single aluminum atom on free-standing graphene with a divacancy whose 4 rim carbons each carry one H, adsorption geometry, 74-atom sheet under periodic boundary conditions by r2SCAN+rVV10 -> work function of the atom-bearing side 4.17 eV
adlayer of PF3 on the Si-terminated (011) surface of MnP-type RhSi (lattice parameters b < a < c), in-plane cell area 1.58 nm² by rev-vdW-DF2 -> φ (coverage 2.5 nm⁻²) 5.30 eV, layer-averaged Bader charge of the adsorbates at a surface density of 2.5 nm⁻² -0.02 e, φ (coverage 3.2 nm⁻²) 5.32 eV, layer-averaged Bader charge of the adsorbates at a surface density of 3.2 nm⁻² -0.01 e, φ (coverage 3.8 nm⁻²) 5.35 eV, layer-averaged Bader charge of the adsorbates at a surface density of 3.8 nm⁻² 0.00 e
NiAl intermetallic (Pm-3m), suspended (100)-oriented film, 1.29 nm in thickness,, 9-atomic-layer slab with two Al-terminated surfaces by PBEsol on rescaled r2SCAN geometries (remark: this method missed its lab check on elements' work functions) -> work function 3.96 eV
Al (Fm-3m), freestanding 1.98-nm-diameter nanowire oriented along the [110] direction, periodic cell containing 55 atoms by PBEsol on rescaled r2SCAN geometries (remark: this method missed its lab check on elements' work functions) -> work function 4.15 eV
Al3Sc (Pm-3m), free-standing 1.16 nm diameter [110] nanowire, 36 atoms per repeat, as Al27Sc9 by RPBE on rescaled r2SCAN geometries (remark: this method missed its lab check on elements' work functions) -> work function 3.83 eV
Mo (Im-3m), suspended (110)-oriented film, 0.22 nm in thickness,, thickness of 1 atomic plane by PBEsol on rescaled r2SCAN geometries (remark: this method missed its lab check on elements' work functions; the relaxation wasn't fully converged) -> work function 5.19 eV
an adlayer of OH on Si/Ti-terminated Ti5Si3(0001), 1.44 nm² cell by rev-vdW-DF2 -> φ (coverage 2.1 nm⁻²) 3.52 eV, φ (coverage 4.2 nm⁻²) 4.00 eV, layer-averaged Bader charge of the adsorbates at a surface density of 4.2 nm⁻² -0.64 e, φ (coverage 6.3 nm⁻²) 4.19 eV, layer-averaged Bader charge of the adsorbates at a surface density of 6.3 nm⁻² -0.63 e
iodine adatom layer on the aluminum-terminated Al3Ta(110) surface, in-plane cell area 1.4 nm² by rev-vdW-DF2 (remark: at best metastable in rev-vdW-DF2) -> φ (coverage 7.2 nm⁻²) 5.10 eV, layer-averaged Bader charge of the adsorbates at a surface density of 7.2 nm⁻² -0.62 e
clean Pt(111), A = 1.67 nm² per cell by r2SCAN+rVV10 -> work function 5.81 eV
Co adatom on free-standing graphene with a H-passivated six-atom pore (one ring missing), one H on each of the 6 rim atoms, adsorption geometry, 72-atom sheet under periodic boundary conditions by r2SCAN+rVV10 -> work function of the atom-bearing side 4.09 eV
NH adlayer on the N-terminated ε-TaN(10-11) surface, in-plane cell area 1.12 nm² by rev-vdW-DF2 -> φ (coverage 7.1 nm⁻²) 4.60 eV, layer-averaged Bader charge of the adsorbates at a surface density of 7.1 nm⁻² -0.96 e, φ (coverage 8.0 nm⁻²) 4.43 eV, layer-averaged Bader charge of the adsorbates at a surface density of 8.0 nm⁻² -0.90 e
ruthenium (10-10) surface, bare before adsorption, with 13.1 × 10¹⁴ O atoms/cm² adsorbed, surface area of 0.92 nm² per cell by rev-vdW-DF2//r2SCAN+rVV10 (remark: r2SCAN+rVV10 missed its lab check on level shifts; r2SCAN+rVV10's magnetism here may be an artefact) -> work function 6.97 eV, modification-induced work function change, ΔΦ 1.96 eV
pseudomorphic Zn film on Al(110), 1 ML by r2SCAN+rVV10 -> work function 4.29 eV, minimum first-layer–substrate Al distance 2.67 Å, surface-layer spin moment per atom, magnitude, from Hirshfeld analysis 0.00 μB
CH3* on Ru/Si-terminated RuSi(110) (CsCl-type), in-plane cell area 0.97 nm² by rev-vdW-DF2 -> φ (coverage 10.3 nm⁻²) 4.14 eV, layer-averaged Bader charge of the adsorbates at a surface density of 10.3 nm⁻² -0.53 e
pristine TiN(100), inhibitor layer of bis(dimethylamino)dimethylsilane (bound by SiMe2(NMe2)2 → SiC4H12N* + C2H6N*), 1.78 nm² supercell, coverage of 0.6 molecules/nm² by r2SCAN+rVV10 -> work function 2.55 eV
N adlayer on the Ni(111) surface, in-plane cell area 0.85 nm² by rev-vdW-DF2 -> φ (coverage 1.2 nm⁻²) 5.48 eV, layer-averaged Bader charge of the adsorbates at a surface density of 1.2 nm⁻² -0.77 e, φ (coverage 4.7 nm⁻²) 5.92 eV, layer-averaged Bader charge of the adsorbates at a surface density of 4.7 nm⁻² -0.75 e, φ (coverage 7.1 nm⁻²) 6.19 eV, layer-averaged Bader charge of the adsorbates at a surface density of 7.1 nm⁻² -0.73 e
one W atom on suspended graphene with a tetravacancy of one C and its three nearest neighbours, mono-H-terminated at all 6 rim atoms, adsorption geometry, 74-atom sheet under periodic boundary conditions by r2SCAN+rVV10 -> work function of the atom-bearing side 4.18 eV
ruthenium silicide Ru2Si (Pnma), suspended (001)-oriented film, 0.99 nm in thickness,, 16-atomic-layer slab, Si-terminated on both sides, unrelaxed spacing of 0.24 Å to the subsurface Ru layer by PBEsol on rescaled r2SCAN geometries (remark: this method missed its lab check on elements' work functions) -> work function 4.58 eV
Na on free-standing graphene with an N_4 divacancy (N substituting rim carbons), adsorption geometry, 70-atom sheet under periodic boundary conditions by r2SCAN+rVV10 -> work function of the atom-bearing side 3.67 eV
adsorbed layer of N(CH3)2 on Si-terminated NbSi2(10-12), in-plane cell area 1.53 nm² by rev-vdW-DF2 (remark: the surface itself rearranges) -> φ (coverage 4.6 nm⁻²) 3.39 eV, layer-averaged Bader charge of the adsorbates at a surface density of 4.6 nm⁻² -0.76 e, φ (coverage 5.2 nm⁻²) 3.26 eV, layer-averaged Bader charge of the adsorbates at a surface density of 5.2 nm⁻² -0.76 e, φ (coverage 5.9 nm⁻²) 3.08 eV, layer-averaged Bader charge of the adsorbates at a surface density of 5.9 nm⁻² -0.76 e
adsorbed layer of N(CH3)2 on Si-terminated Mo5Si3(110), in-plane cell area 1.01 nm² by rev-vdW-DF2 (remark: the surface itself rearranges; a forced packing, past saturation) -> φ (coverage 8.0 nm⁻²) 3.09 eV, layer-averaged Bader charge of the adsorbates at a surface density of 8.0 nm⁻² -0.61 e
iridium (100) surface, bare before adsorption, with 6.8 × 10¹⁴ H atoms/cm² adsorbed, surface area of 1.18 nm² per cell by RPBE//r2SCAN+rVV10 (remark: r2SCAN+rVV10 missed its lab check on level shifts) -> work function 5.37 eV, modification-induced work function change, ΔΦ -0.03 eV
C adlayer on the Rh(211) surface, in-plane cell area 1.07 nm² by rev-vdW-DF2 (remark: a forced packing, past saturation) -> φ (coverage 16.9 nm⁻²) 6.25 eV, layer-averaged Bader charge of the adsorbates at a surface density of 16.9 nm⁻² -0.19 e
tungsten (110) surface, bare before adsorption, with 1.2 × 10¹⁴ Cl atoms/cm² adsorbed, surface area of 0.85 nm² per cell by RPBE//r2SCAN+rVV10 (remark: r2SCAN+rVV10 missed its lab check on level shifts) -> work function 4.49 eV, modification-induced work function change, ΔΦ -0.15 eV
tantalum arsenide TaAs (I41md), freestanding 0.95-nm-diameter nanowire oriented along the [110] direction, 20 atoms per unit cell, composition Ta10As10 by r2SCAN meta-GGA (remark: this method missed its lab check on elements' work functions; partly reconstructed from the ideal cut; counted from a Fermi level inside its gap) -> work function 4.36 eV
TiAl intermetallic (P4/mmm), freestanding 0.76-nm-diameter nanowire oriented along the [110] direction, indices of the four-atom cell, 8 atoms per repeat, as Al4Ti4 by r2SCAN meta-GGA (remark: this method missed its lab check on elements' work functions; magnetic here, unlike the bulk, perhaps spuriously) -> work function 4.09 eV
Os (P63/mmc), suspended (10-10)-oriented film, 3.09 nm in thickness,, 26 atomic planes, both surfaces ending in Os 0.79 Å above the adjacent plane as cut by PBEsol on rescaled r2SCAN geometries (remark: this method missed its lab check on elements' work functions) -> work function 5.19 eV
an adlayer of EtCp on Al/Ir-terminated IrAl(110), 1.79 nm² cell by rev-vdW-DF2 (remark: a forced packing, past saturation) -> φ (coverage 4.5 nm⁻²) 3.99 eV, layer-averaged Bader charge of the adsorbates at a surface density of 4.5 nm⁻² -0.33 e
CH3C adsorbate layer on the mixed Mo–N termination of β-Mo2N(001), in-plane cell area 1.08 nm² by rev-vdW-DF2 -> φ (coverage 7.4 nm⁻²) 3.09 eV, layer-averaged Bader charge of the adsorbates at a surface density of 7.4 nm⁻² -0.75 e, φ (coverage 8.3 nm⁻²) 2.91 eV, layer-averaged Bader charge of the adsorbates at a surface density of 8.3 nm⁻² -0.68 e, φ (coverage 9.3 nm⁻²) 2.89 eV, layer-averaged Bader charge of the adsorbates at a surface density of 9.3 nm⁻² -0.61 e
CN adlayer on the Hf/N-terminated HfN(100) surface, in-plane cell area 1.03 nm² by rev-vdW-DF2 -> φ (coverage 1.0 nm⁻²) 3.44 eV, layer-averaged Bader charge of the adsorbates at a surface density of 1.0 nm⁻² -0.87 e, φ (coverage 2.9 nm⁻²) 4.56 eV, layer-averaged Bader charge of the adsorbates at a surface density of 2.9 nm⁻² -0.80 e, φ (coverage 3.9 nm⁻²) 5.00 eV, layer-averaged Bader charge of the adsorbates at a surface density of 3.9 nm⁻² -0.77 e
an adlayer of atomic Br on Mo/Si-terminated tetragonal MoSi2(110), 1.25 nm² cell by rev-vdW-DF2 (remark: the surface itself rearranges) -> φ (coverage 8.8 nm⁻²) 5.28 eV, layer-averaged Bader charge of the adsorbates at a surface density of 8.8 nm⁻² -0.46 e, φ (coverage 9.6 nm⁻²) 5.27 eV, layer-averaged Bader charge of the adsorbates at a surface density of 9.6 nm⁻² -0.46 e, φ (coverage 10.4 nm⁻²) 5.34 eV, layer-averaged Bader charge of the adsorbates at a surface density of 10.4 nm⁻² -0.44 e
an adlayer of CuCp on Al-terminated θ-CuAl2(001), 1.46 nm² cell by rev-vdW-DF2 -> φ (coverage 0.7 nm⁻²) 3.98 eV, layer-averaged Bader charge of the adsorbates at a surface density of 0.7 nm⁻² -1.10 e, φ (coverage 1.4 nm⁻²) 3.98 eV, layer-averaged Bader charge of the adsorbates at a surface density of 1.4 nm⁻² -1.08 e, φ (coverage 2.1 nm⁻²) 3.99 eV, layer-averaged Bader charge of the adsorbates at a surface density of 2.1 nm⁻² -1.06 e